## fluorinated m-HfO2(001) with 7.6 bridging F/nm², surface Hf atom (bonded to 4 O and 2 F, and to F of the adsorbate; 0.8 Å below the adsorbate-free surface's top heavy atom) beside reacted NF3 (split into NO (with O from the slab, with no bond to the surface) and 3 × F (on Hf)), 0.95 nm⁻² coverage
HSE06 ΔSCF on r2SCAN+rVV10 geometries results
remark: its lab check passed, but had no case like this; one of several forms of this termination; the surface is metastable, as it has a lower form; its calibration, in a metal, may not carry over; other products may be lower; less sure for a transition metal in a compound
core-level Hf 4f7/2 binding energy (from the vacuum level of the adsorbate-free surface, calibrated to one measured line): 22.64 eV